## TaSiP (P4/nmm, tetragonal)
mBEEF results
remark: doubtful: it includes the strain energy of another functional's geometry
E_form: -0.54 eV atom⁻¹

## Al2NiMn (P4/mmm, tetragonal)
PBEsol results
lattice parameter a: 2.781 Å
lattice parameter c: 6.297 Å
calculated density: 5.716 g/cc
nearest-neighbor distance averaged over all atoms: 2.498 Å
average distance from Mn to its 12 nearest neighbors: 2.635 Å

## WP4 (001) (C2/c, monoclinic), film 10.9 angstroms in thickness
HSE06 results
remark: doubtful: it includes the strain energy of another functional's geometry
surface formation energy: 1.16 J/m²

## BiSn2Ba5 (Fmmm, orthorhombic), point defect P_{Bi}, sublattice concentration 1/4
r2SCAN results
substitutional energy: 0.64 eV

## Sn6InCuAu4 (R3, rhombohedral), point defect V_{Au}^{0} (site 4 of 4), 24-atom supercell, referenced to the pure elements
HSE06 results
remark: doubtful: it includes the strain energy of another functional's geometry
formation energy E_f: 0.74 eV

## YNaO2 (C2/c, monoclinic), point defect V_{Na}^{0} (site 2 of 2), 32-atom supercell, referenced to the pure elements
HSE06 results
remark: doubtful: it includes the strain energy of another functional's geometry
formation energy E_f: 4.58 eV

## Nb2O3 (0001) (R-3, rhombohedral), film 9.6 angstroms in thickness
r2SCAN results
ionization potential: 4.91 eV

## CuIr (100) (C2/m, monoclinic), film 10.7 angstroms in thickness
MS-B86bl results
electron work function: 5.12 eV

## Ti5As2S (010) (Pbam, orthorhombic), film 15.1 angstroms in thickness
PBEsol results
density of states within about 0.2 eV of the Fermi energy: 0.843 states/eV per atom

## NbSe2 (P63/mmc, hexagonal), point defect Ge_{Se} (site 2 of 2), sublattice concentration 1/32
r2SCAN+D3(BJ) results
density of states within about 0.4 eV of the Fermi energy: 0.590 states/eV per atom

## CaGeO3 perovskite (Pnma)
HSE06 results
computed band gap E_g: 3.91 eV

## Al2Ta4CN (P-3m1, trigonal), point defect O_{N}, sublattice concentration 1/4
vdW-DF3-opt1 results
density of states within about 0.4 eV of the Fermi energy: 0.359 states/eV per atom

## BiInMg (001) (Pnma, orthorhombic), film 12.8 angstroms in thickness
PBEsol results
nearest-neighbor distance averaged over all atoms: 3.007 Å
geometric slab thickness excluding atomic radii: 11.41 Å
shortest interatomic distance: 2.861 Å

## Al2InNiIr2Ti3 (Amm2, orthorhombic), point defect Al_{Ir}^{0}, 27-atom supercell, referenced to the pure elements
OFR2 results
remark: doubtful: it includes the strain energy of another functional's geometry
formation energy E_f: 1.58 eV

## In8AuNi3 (Ibam, orthorhombic)
r2SCAN results
atomic volume: 19.3 Å³ per atom

## Sn3P4 (R-3m, rhombohedral), point defect P_{Sn}^{0} (3-fold site), cell size N_atoms = 28
HSE06 results
density of states within about 0.4 eV of the Fermi energy: 0.198 states/eV per atom

## ScNiF5 (C2/c), neutral F vacancy (3-fold site), 28-atom cell
r2SCAN results
remark: not the ground state
total spin moment per cell: 7 μ_B
largest atomic spin magnetic moment: 1.766 μ_B

## Sn3S4Se2 (P3m1, trigonal), point defect Sb_{Se} (site 1 of 2), sublattice concentration 1/14
r2SCAN+D3(BJ) results
total spin moment per cell: 1 μ_B
largest atomic spin magnetic moment: 0.247 μ_B

## Zn2Hg3Mg2Te7 (P1, triclinic), point defect Ga_{Zn} (site 1 of 2), sublattice concentration 1/4
SevenNet-l3i5 (machine-learned potential) results
substitutional energy: 0.36 eV

## AgRuSr2O6 (R3, rhombohedral)
PBEsol+DMFT results
maximum long-time d-shell magnetic moment in the paramagnetic phase: 0.947 μ_B
largest instantaneous d-shell magnetic moment: 1.904 μ_B

## Al3Ga2P5 (Cm, monoclinic)
PBEsol results
median optical transition energy: 4.534 eV

## LaY3Sc4O12 (Pm), Ti substituting for Sc (site 1 of 2), 1 in 8
TPSSh results
computed largest spacing between adjacent energy levels near the Fermi level: 3.236 eV
computed HOMO-LUMO energy gap ΔE_HL: 1.595 eV
total spin moment per cell: 1 μ_B
largest atomic spin magnetic moment: 0.797 μ_B

## Ga4Pd2RuCa (R-3m, rhombohedral), point defect Sr_{Ca}, sublattice concentration 1/4
SevenNet-0 (machine-learned potential) results
substitutional energy: 0.11 eV

## GaBAs2 (P3m1, trigonal), point defect V_{As}^{0} (next to 1 B and 3 Ga), 36-atom supercell, referenced to the pure elements
rMS-RPBEl results
formation energy E_f: 1.26 eV